Calculated properties

HZO in No. 119; DFT (PBEsol); wavenumber of the lowest-lying optical phonon at the Brillouin zone centre (negative if imaginary): 127.0 cm^-1; direction-averaged lattice contribution to the thermal conductivity at room temperature: 14.10 W/(m K); κ_L (⊥ c, 300 K): 17.62 W/(m K); c-axis κ_lat at room temperature: 7.075 W/(m K); orientation-averaged phonon thermal conductivity at room temperature for isotopically pure material: 14.20 W/(m K)
Cd5S4Se in No. 160; PET-OMat-S (machine-learned potential); wavenumber of the lowest-lying optical phonon at the Brillouin zone centre (negative if imaginary): 27.42 cm^-1
AlCa3O in No. 221, +0.5% [110] uniaxial strain; r2SCAN meta-GGA; wavenumber of the lowest-lying optical phonon at the Brillouin zone centre (negative if imaginary): 148.7 cm^-1
NiAg2Sn2 in P-6m2, on the lattice of NiCu2Sn2; r2SCAN meta-GGA; wavenumber of the lowest-lying optical phonon at the Brillouin zone centre (negative if imaginary): 96.27 cm^-1
YLaTe2N6 in No. 38; PET-OMAD-S (machine-learned potential); wavenumber of the lowest-lying optical phonon at the Brillouin zone centre (negative if imaginary): 31.98 cm^-1
fluorite-type In2Au, +1.5% [110] uniaxial strain; DFT (PBEsol); wavenumber of the lowest-lying optical phonon at the Brillouin zone centre (negative if imaginary): 113.1 cm^-1
NiPtIrTi in No. 47; HSE06 hybrid DFT; wavenumber of the lowest-lying optical phonon at the Brillouin zone centre (negative if imaginary): 117.8 cm^-1
Ag2Ca3 in No. 164; PET-MAD-S 1.6 (machine-learned potential); wavenumber of the lowest-lying optical phonon at the Brillouin zone centre (negative if imaginary): 65.79 cm^-1